Computed values

## IrSi (space group Pnma, orthorhombic), Ta substitutional on Ir (Ta_Ir), Δμi ≤ 0 and vacancy E_f ≥ 0 as the only bounds on the rich limits, no limits from other compounds
DFT (r2SCAN) results
remark: not checked against measurements
solution energy of Ta under Ir-rich conditions, relative to bulk Ta: 0.83 eV
solution energy of Ta under Si-rich conditions, relative to bulk Ta: -0.63 eV

## additional calcium atom in the amorphous Si2N2O matrix, q = 0, average of the lowest-energy sites of the cells
DFT (r2SCAN) results
remark: not checked against measurements; a learned potential made the glass; the guest binds to a flaw of the glass in some cells; the glass settled further in some cells
solution energy with bulk calcium as the reference state: -2.48 eV
solution energy relative to a free Ca atom: -4.59 eV

## TiSi (space group Pnma, orthorhombic), Os substitutional on Si (Os_Si), Δμi ≤ 0 and vacancy E_f ≥ 0 as the only bounds on the rich limits, no limits from other compounds
PBEsol on r2SCAN geometries results
remark: not checked against measurements
solution energy of Os under Ti-rich conditions, relative to bulk Os: 0.32 eV
solution energy of Os under Si-rich conditions, relative to bulk Os: 2.03 eV

## TiC (space group Fm-3m, cubic), Ir substitutional on Ti (Ir_Ti), Δμi ≤ 0 and vacancy E_f ≥ 0 as the only bounds on the rich limits, no limits from other compounds
PBEsol on r2SCAN geometries results
remark: not checked against measurements
solution energy of Ir under Ti-rich conditions, relative to bulk Ir: 2.42 eV
solution energy of Ir under C-rich conditions, relative to bulk Ir: 1.75 eV

## Mo (space group Im-3m, cubic), substitutional Be impurity (Be_Mo)
PBEsol on r2SCAN geometries results
remark: not checked against measurements
E_sol(Be) vs. bulk Be: 0.56 eV

## MoSi2 (space group I4/mmm), Mn on Si's site
DFT (r2SCAN) results
remark: not checked against measurements; may not be converged with the cell's size
dissolution energy of Mn with elemental bulk Mn and Si as reference states: 1.31 eV

## Ni2Si (space group Pnma, orthorhombic), Co substitutional on Ni (Co_Ni), most stable of the symmetry-inequivalent sites, chemical-potential limits from the pure elements or the onset of spontaneous vacancies, other compounds neglected
DFT (r2SCAN) results
remark: not checked against measurements
solution energy of Co under Ni-rich conditions, relative to bulk Co: 0.25 eV
solution energy of Co under Si-rich conditions, relative to bulk Co: -0.54 eV

## AuAl2 (space group Fm-3m, cubic), Ag substitutional on Au (Ag_Au), Δμi ≤ 0 and vacancy E_f ≥ 0 as the only bounds on the rich limits, no limits from other compounds
PBEsol on r2SCAN geometries results
remark: not checked against measurements
solution energy of Ag under Au-rich conditions, relative to bulk Ag: 1.29 eV
solution energy of Ag under Al-rich conditions, relative to bulk Ag: -0.07 eV

## an extra Ge atom in amorphous In2O3, charge +4, Fermi level at mid-gap, mean over cells' lowest sites
DD-PBE0 on r2SCAN geometries results
remark: not checked against measurements; a learned potential made the glass
solution energy relative to a free Ge atom: -9.40 eV

## TaC (space group Fm-3m, cubic), Cd interstitial defect (Cd_i)
optB86b-vdW on r2SCAN geometries results
remark: not checked against measurements; it pushes an atom of C off its site
E_sol(Cd) vs. bulk Cd: 11.75 eV

## Ti2N (space group P42/mnm, tetragonal), Pd interstitial defect (Pd_i)
optB86b-vdW on r2SCAN geometries results
remark: not checked against measurements
E_sol(Pd) vs. bulk Pd: 3.55 eV

## ScAl (space group Pm-3m, cubic), Ta substitutional on Sc (Ta_Sc), Δμi ≤ 0 and vacancy E_f ≥ 0 as the only bounds on the rich limits, no limits from other compounds
RPBE on r2SCAN geometries results
remark: not checked against measurements
solution energy of Ta under Sc-rich conditions, relative to bulk Ta: 1.34 eV
solution energy of Ta under Al-rich conditions, relative to bulk Ta: 0.47 eV

## molybdenum mononitride (MoN) (space group Pnma), Au-for-N substitution, rich limits set by the pure elements or spontaneous vacancies, ignoring other compounds
RPBE on r2SCAN geometries results
remark: not checked against measurements; the perfect host can distort, which makes this less sure
solution energy of Au under Mo-rich conditions, relative to bulk Au: 5.94 eV
solution energy of Au under N-rich conditions, relative to bulk Au: 6.38 eV

## CoSi (space group P213), B trapped at a vacancy of Si, B next to 7 Co and 6 Si, including the vacancy's formation, B taken from α-rhombohedral B, removed Si referred to the pure element
r2SCAN+rVV10 on rescaled r2SCAN geometries results
remark: not checked against measurements
energy of solution ΔE_sol (ZPE not included): 1.68 eV

## Ti5Si3 (space group P63/mcm, hexagonal), Zr substitutional on Ti (Zr_Ti), most stable of the symmetry-inequivalent sites, chemical-potential limits from the pure elements or the onset of spontaneous vacancies, other compounds neglected
PBEsol on r2SCAN geometries results
remark: not checked against measurements
solution energy of Zr under Ti-rich conditions, relative to bulk Zr: -0.11 eV
solution energy of Zr under Si-rich conditions, relative to bulk Zr: -1.45 eV

## NbSi2 (space group P6222, hexagonal), Li substitutional on Si (Li_Si), Δμi ≤ 0 and vacancy E_f ≥ 0 as the only bounds on the rich limits, no limits from other compounds
DFT (r2SCAN) results
remark: not checked against measurements
solution energy of Li under Nb-rich conditions, relative to bulk Li: 0.36 eV
solution energy of Li under Si-rich conditions, relative to bulk Li: 1.17 eV

## CuAl2 (space group I4/mcm), La on Al's site
optB86b-vdW on r2SCAN geometries results
remark: not checked against measurements
dissolution energy of La with elemental bulk La and Al as reference states: -0.09 eV

## NiSi (space group Pnma, orthorhombic), carbon trapped by the silicon vacancy, C with 5 Ni neighbors, incl. vacancy formation, μ_C from diamond, μ_Si from pure Si
r2SCAN+rVV10 on rescaled r2SCAN geometries results
remark: not checked against measurements
energy of solution ΔE_sol (ZPE not included): 3.37 eV

## additional nickel atom in the amorphous Y2O3 matrix, q = +1, EF = Eg/2 above the VBM, average of the lowest-energy sites of all cells
DD-PBE0 on r2SCAN geometries results
remark: not checked against measurements; a learned potential made the glass; the glass settled further in some cells
solution energy relative to a free Ni atom: -3.32 eV

## W (space group Pm-3n), interstitial P, most stable site, P next to 5 W, P taken from PH3 with release of H2
DFT (r2SCAN) results
remark: not checked against measurements
energy of solution ΔE_sol (ZPE not included): 3.99 eV
dissolution energy including zero-point vibrational energy: 3.83 eV

## TiSi2 (space group Cmcm), interstitial C, most stable site, C taken from diamond
PBEsol on rescaled r2SCAN geometries results
remark: not checked against measurements
energy of solution ΔE_sol (ZPE not included): 2.46 eV

## Ni3Si (space group Pm-3m), Au on Si's site
RPBE on r2SCAN geometries results
remark: not checked against measurements
dissolution energy of Au with elemental bulk Au and Si as reference states: 2.82 eV

## additional zirconium atom in the amorphous Cu50Ta50 matrix, relaxation started from the biggest holes in the network, averaged over sites
DFT (r2SCAN) results
remark: not checked against measurements; a learned potential made the glass
solution energy with bulk zirconium as the reference state: 0.49 eV

## HfN (space group Fm-3m), Os on N's site, rich limits set by the pure elements or spontaneous vacancies, ignoring other compounds
RPBE on r2SCAN geometries results
remark: not checked against measurements
solution energy of Os under Hf-rich conditions, relative to bulk Os: 4.92 eV
solution energy of Os under N-rich conditions, relative to bulk Os: 5.69 eV

## TaN (space group P-62m), Ru on N's site
RPBE on r2SCAN geometries results
remark: not checked against measurements; may not be converged with the cell's size
heat of solution of ruthenium (references: bulk Ru, N2): 6.92 eV

## Ta (space group Im-3m, cubic), substitutional Y impurity (Y_Ta)
RPBE on r2SCAN geometries results
remark: not checked against measurements; may not be converged with the cell's size
E_sol(Y) vs. bulk Y: 1.95 eV

## Ni2Al3 (space group P-3m1, trigonal), Nb substitutional on Al (Nb_Al), lowest-energy inequivalent site
RPBE on r2SCAN geometries results
remark: not checked against measurements
dissolution energy of Nb with elemental bulk Nb and Al as reference states: 1.57 eV

## single Co interstitial in H-free a-SiOC containing 9% C, q = -1, EF = Eg/2 above the VBM, average of the lowest-energy sites of all cells
PBEsol on r2SCAN geometries results
remark: not checked against measurements; the glass is a bond-switching model
solution energy with bulk cobalt as the reference state: 4.11 eV
solution energy relative to a free Co atom: -1.71 eV

## W2C (space group P-31m), Nb on W's site
PBEsol on r2SCAN geometries results
remark: not checked against measurements
dissolution energy of Nb with elemental bulk Nb and W as reference states: -0.99 eV

## Pd2Si (space group P-62m), Pt on Si's site, the lowest of the inequivalent sites, rich limits set by the pure elements or spontaneous vacancies, ignoring other compounds
PBEsol on r2SCAN geometries results
remark: not checked against measurements
solution energy of Pt under Pd-rich conditions, relative to bulk Pt: 0.24 eV
solution energy of Pt under Si-rich conditions, relative to bulk Pt: 2.53 eV

## an extra Rh atom in amorphous As2Se3, charge +1, Fermi level at mid-gap, mean over cells' lowest sites
r2SCAN+rVV10 on r2SCAN geometries results
remark: not checked against measurements; a learned potential made the glass; the guest binds to a flaw of the glass in some cells
solution energy with bulk rhodium as the reference state: -0.43 eV
solution energy relative to a free Rh atom: -6.21 eV

## Cu (space group Fm-3m, cubic), substitutional Be impurity (Be_Cu)
DFT (r2SCAN) results
remark: not checked against measurements
E_sol(Be) vs. bulk Be: 0.04 eV